Simulation summary

orthorhombic Li3PTe4 (Pmn21, #31) by SOGGA -> ΔEf -0.39 eV per atom